1. 30.7Al2O3–43.1SiO2–26.1HfO2 glass (mol%): r2SCAN with HSE06's shift (remark: a learned potential made the glass) calculated E_Tauc 6.187 eV, n at 633 nm 1.697
2. W58Ni28Si14 glass: r2SCAN (remark: a learned potential made the glass; not converged) S(300 K) 0.8 μV/K
3. amorphous Si14Ge5Te59.1Se21.9: r2SCAN+D3 (remark: a learned potential made the glass) formation energy per atom (ΔEf) -0.044 eV atom⁻¹
4. In40O60 glass, O interstitial, arithmetic mean over sites: HSE06 (remark: this method missed its lab check; a learned potential made the glass; only 3 of 6 sites gave a value) vertical defect level above Ev, charge state -1 to 0 0.00 eV, vertical defect level below Ec, charge state -1 to 0 2.16 eV
5. As18Se43S39 glass: r2SCAN (remark: a learned potential made the glass) static dielectric constant 9.723
6. 70.9Al2O3–10.9La2O3–18.2SrO glass (mol%): r2SCAN+rVV10 (remark: a learned potential made the glass; this method failed its lab check; its conductivities tend to be low) Allen-Feldman thermal conductivity at 300 K 1.04 W/m·K, 300 K thermal diffusivity 0.458 mm²/s
7. 90.1TiO2–9.9Al2O3 glass (mol%): r2SCAN with HSE06's shift (remark: a learned potential made the glass) calculated E_Tauc 4.105 eV, n at 633 nm 2.312
8. Si36.36O45.45N18.18 glass, Zr incorporated on the Si site, arithmetic mean over sites: HSE06 (remark: this method failed its lab check in oxides; a learned potential made the glass; HSE06 spreads holes too much in silica; the carrier often lies away from the defect) charge-state transition level (+/0) referenced to the VBM 0.24 eV, charge-state transition level (+/0) under the CBM 5.21 eV, charge-state transition level (0/−) referenced to the VBM 4.56 eV, charge-state transition level (0/−) under the CBM 0.90 eV